Calculated properties

compound & case & functional & remark & 0/-1 CTL referenced to the VBM of amorphous SiO$_2$ [eV] & trap depth below the conduction band of amorphous SiO$_2$, 0/-1 transition [eV] \\
\hline
C_i near SiO$_2$ on polar-face 4H-SiC (model 3) & 1.3 Å into the amorphous SiO2 from interface 1, the Si face, (0001), of 4H-SiC against SiO2, bonded to 1 O + 1 Si at charge +2, bonded to 1 O + 2 Si at charge -2 & HSE06 & one site in one model; includes a wider rearrangement of the stack; this method missed its lab check & 5.54 & 1.93 \\